CdTl₂GeTe₄ (space group I4̄2m, No. 121) was studied in HSE06, where its HSE06 Fermi surface complexity factor for electrons equals 2.7, its effective mass m* of electrons along the axis of smallest mass from the HSE06 hybrid functional equals 0.34 m0, its m_e* (HSE06, heaviest direction) equals 0.34 m0, its HSE06 minimum direct CB1–CB2 splitting near the CBM equals 0.67 eV, its assured electron Fermi-surface complexity factor N_v*K* at the HSE06 level equals 1.9 and its assured electron DOS mass m_de calculated with the HSE06 hybrid functional equals 0.51 m0. Within r²SCAN, B20 AlPt is found to have a net magnetic moment μ of 0.00 μB per atom. Within r2SCAN, with independent particles, Ni₂Co₂MgY (space group Imm2, No. 44) is found to have a k (film, λ = 365 nm) of 2.37 and a refractive index n of the film at 365 nm of 2.07. The (010) surface of BaAg2SnS4 (space group I222) was studied in r2SCAN+rVV10, where its surface energy equals 0.44 J m⁻². Within HSE06, CuY₃GeSe₇ (space group P6₃, No. 173) is found to have a calculated E_gap of 2.07 eV. Within r2SCAN+rVV10, Y₂PbTe₄ (space group C2/m, No. 12) is found to have a volume per atom of 36.0 Å³ per atom. Cu2GaAlTe4 (space group I-4) (temperature: 600, bands: hse06, carriers: electrons, doping: 19) was studied in AMSET without the carriers' screening of phonons (r2SCAN's bands fitted to HSE06's, with spin-orbit coupling), where its relative contribution of polar optical phonons to electron scattering in the pure crystal at 600 K equals 82 %, its electron POP scattering rate at 600 K (undoped crystal) equals 32.5 per ps, its AMSET n-type conductivity at 600 K for n = 10¹⁹ cm⁻³ equals 136 S/cm and its n-type Seebeck coefficient S (10¹⁹ cm⁻³, 600 K, AMSET) equals -309 μV K⁻¹. SnPbCa₂Te₄ (space group R3̄m, No. 166) (temperature: 300) was studied in r2SCAN+rVV10, where its lattice thermal conductivity along the most conductive direction at 300 K (BTE, r2SCAN) equals 1.64 W/(m K), its κ_L (avg., isotopically pure, 300 K, r2SCAN-BTE) equals 1.62 W/(m K), its proportion of heat-carrying phonon scattering due to four-phonon interactions in an r2SCAN BTE calculation at 300 K equals 16.0 %, its r2SCAN BTE mean free path Λ_50 at 50% thermal conductivity accumulation at 300 K equals 20.3 nm, its lattice thermal conductivity along the a axis at 300 K from the Boltzmann transport equation with r2SCAN equals 1.64 W/(m K) and its lattice thermal conductivity along the b axis at 300 K (BTE, r2SCAN) equals 1.64 W/(m K). GaNaS₂ (space group I4̄2d, No. 122) was studied in ensemble Monte Carlo (on r2SCAN's valleys corrected by HSE06), where its maximum electron drift velocity equals 1.45 10⁷ cm/s, its electric field to reach 90% of the maximum electron drift velocity equals 120 kV/cm, its μ_e along the field (Monte Carlo) equals 170 cm²/Vs, its average energy per electron in an electric field of 100 kV/cm equals 0.089 eV, its mean electron velocity over the first 50 nm of travel (E = 100 kV/cm) equals 1.08 10⁷ cm/s and its electron drift velocity at 100 kV/cm equals 1.15 10⁷ cm/s. Al₄CON₂ (space group I4̄2m, No. 121) was studied in r²SCAN, where its formation energy per atom equals -1.51 eV/atom. Ta₂ZrB₄ (space group Immm, No. 71) was studied in r2SCAN, harmonic, where its minimum optical phonon frequency at q = 0 (r2SCAN, imaginary given as negative) equals 147 cm^-1, its highest optical phonon frequency at the Gamma point calculated with r2SCAN without LO/TO splitting equals 682 cm^-1, its minimum r2SCAN phonon frequency at cell-doubling zone-boundary points (negative if imaginary) equals 93 cm^-1, its max. imag. phonon freq. (r2SCAN, listed as negative, 0 if none) equals 0 cm^-1, its upper limit of the r2SCAN phonon spectrum equals 713 cm^-1 and its average phonon frequency (r2SCAN) equals 422 cm^-1. CrTiO₄H (space group Pmc2₁, No. 26) was studied in r2SCAN+U, where its maximum longitudinal piezoelectric strain coefficient equals 3.3 pC/N, its maximum longitudinal piezoelectric constant e_33 equals 0.37 C m⁻², its maximum effective transverse piezoelectric coefficient e31,f equals 0.67 C m⁻², its hydrostatic piezoelectric strain constant equals 0.7 pC/N and its maximum shear piezoelectric coefficient equals 6.0 pC/N.